amorphous SiO2 with 4.1 Si-CH3 per nm², RuO4 adsorbed, 1.45 nm² cell, gas at 10 Pa
functional: transition-state theory on r2SCAN+rVV10
remark: not checked against measurements; a lower, reacted state exists; one patch of a glass that a learned potential made; the slab may have a lower form
log10(θ) at adsorption-desorption equilibrium for the intact molecule, 250 °C, reactions ignored: -6.8

a-Si₃N₄ slab terminated by NH₂ (4.3 nm⁻²) and NH (4.3 nm⁻²), HCOOH adsorbed, supercell area 1.16 nm², p_gas = 10 Pa
functional: transition-state theory on r2SCAN+rVV10
remark: not checked against measurements; one patch of a glass that a learned potential made; the slab has a lower form
log10(θ) at adsorption-desorption equilibrium for the intact molecule, 250 °C, reactions ignored: -3.7